We ran HSE on a Fe atom occupying a Si lattice site in sinoite (Si₂N₂O) (charge 0, spin 2, about C1 symmetry, nucleus: N with 2 Si at 1.73 Å and 1 Fe at 1.81 Å, 1.81 Å from the atom with the most spin) (remark: the sign means little, as η is near 1) and found that its quadrupole coupling eQVzz/h of ¹⁴N is 1.97 MHz and its field-gradient asymmetry η is 0.98.
We ran r2SCAN on HSE06 geometries on an O atom occupying a N lattice site neighboring a P atom occupying a Si lattice site in β-Si₃N₄ (charge -1, spin 1/2, on the N site with 3 Si at a mean 1.73 Å, about C1 symmetry, nucleus: N with 2 Si at 1.73 to 1.74 Å and 1 P at 1.76 Å, 1.76 Å from the atom with the most spin) (remark: this charge is never the stable one) and found that its quadrupole coupling eQVzz/h of ¹⁴N is -2.82 MHz and its net spin on the atom (in its Voronoi cell) is 0.055 electrons.
We ran r2SCAN on HSE06 geometries on an O atom occupying a N lattice site neighboring a vacant N site in AlN (charge -1, spin 1/2, about Cs symmetry, nucleus: N with 4 Al at 1.86 to 1.91 Å, 3.46 Å from the atom with the most spin, mean of 2 alike) and found that its quadrupole coupling eQVzz/h of ¹⁴N is 0.21 MHz and its net spin on the atom (in its Voronoi cell) is 0.057 electrons.
When a Ga antisite on the N site in GaN (charge 0, spin 1, about C3v symmetry, nucleus: N with 4 Ga at 1.91 to 1.96 Å, 3.28 Å from the atom with the most spin, mean of 3 alike) is calculated with r2SCAN on HSE06 geometries, the quadrupole coupling eQVzz/h of ¹⁴N is -0.92 MHz and the net spin on the atom (in its Voronoi cell) is 0.015 electrons.